Task: estimate the r²SCAN result for an O atom (bonded to 2 Hf at 2.03 to 2.04 Å and 1 Ta at 2.14 Å; 2.1 Å into the monoclinic HfO2(001) from the electrode's outer plane) in a stack of m-HfO2(001) between two TaC(001) contacts (remark: one small model of the interface).
Answer: q_Bader(O) in the ground state -1.34 e and screening charge (electrons gained) on the core-hole atom in bands within roughly 1 eV of EF -0.01

Q: What does r²SCAN give for O trapped at a vacancy of Ti in TiSi in Pnma (O next to 1 Si and 2 Ti)?
A: The q_Bader(O) is -1.46 e and the O Bader volume is 11.4 Å3.

Task: estimate the r²SCAN on r²SCAN+rVV10 geometries result for an O atom (bonded to H and O; donating an H bond to O) of intact adsorbed H2O2 on dried amorphous SiO2 surface with strained, exposed Si and a free OH density of 1.4 nm⁻² (at a coverage of 0.69/nm²) (remark: one small patch, and a learned potential made the glass; the surface is metastable, as it has a lower form).
Answer: ground-state q_Bader(O) -0.59 e

Q: What does r²SCAN on r²SCAN+rVV10 geometries give for an O atom (in C6H15O3Si; bonded to C and Si; accepting an H bond from O; one of 2 alike) of the adsorbed product of the step O-H* + Si(OEt)4 → O-Si(OEt)3* + EtOH on amorphous InGaZnO4 with 6.9 OH per nm² (coverage 0.86 per nm²) (remark: one small patch, and a learned potential made the glass; the surface is metastable, as it has a lower form; the product may have lower forms)?
A: The ground-state q_Bader(O) is -1.38 e, the Bader charge on O in the core-hole state, including the charge of the hole is -0.78 e, the Bader electron gain ΔN of the adsorbate in response to core ionization (overestimates the transferred charge) is 0.12 and the range of initial-state O 1s core-level shifts among like atoms (max − min) is 0.11 eV.

Q: What does r²SCAN give for interstitial H next to interstitial O in monoclinic ZrO2 in P21/c (charge +1, on the O site with 3 Zr at 2.05 to 2.16 Å)?
A: The O QTAIM charge (single atom, 3.9 Å from the defect centre, lower-valued of 2 site types there) is -1.36 e, the q_Bader(O) for one atom 3.9 Å from the defect center (higher of 2 distinct values at this distance) is -1.28 e, the Q_Zr (Bader, single atom at r = 4.1 Å from the defect centre) is 2.66 e and the Q_O (Bader, single atom at r = 4.4 Å from the defect centre) is -1.35 e.

Task: estimate the r²SCAN result for W on Ti's site in rutile TiO2 in P42/mnm (charge +2).
Answer: mean QTAIM charge q(O) of 5 atoms 1.9 Å from the centre of the defect -1.15 e, Q_O (Bader, single atom at r = 2.0 Å from the defect centre) -1.18 e, mean QTAIM charge q(Ti) of 2 atoms 3.0 Å from the centre of the defect 2.33 e, mean QTAIM charge q(O) of 7 atoms 3.5 Å from the centre of the defect -1.17 e and mean QTAIM charge q(O) of 2 atoms 4.6 Å from the centre of the defect -1.15 e

Q: What does r²SCAN on r²SCAN+rVV10 geometries give for a surface O atom (bonded to H and 2 Al; donating an H bond to O; 2.5 Å below the adsorbate-free surface's top heavy atom) beside intact adsorbed pyrrole on amorphous Al2O3 with 7.2 OH per nm² (coverage 0.90 per nm²) (remark: one small patch, and a learned potential made the glass; the surface is metastable, as it has a lower form; a bond of the surface opens)?
A: The ground-state q_Bader(O) is -1.57 e and the Bader charge on O in the core-hole state, including the charge of the hole is -0.91 e.

Q: What does r²SCAN on r²SCAN+rVV10 geometries give for a surface O atom (bonded to 3 Hf; 3.9 Å below the adsorbate-free surface's top heavy atom) beside intact adsorbed AlMe3 on a-HfO2 with OH coverage of 6.7 nm⁻² (at a coverage of 0.84/nm²) (remark: one small patch, and a learned potential made the glass; a bond of the surface opens)?
A: The ground-state q_Bader(O) is -1.28 e and the Bader charge on O in the core-hole state, including the charge of the hole is -0.78 e.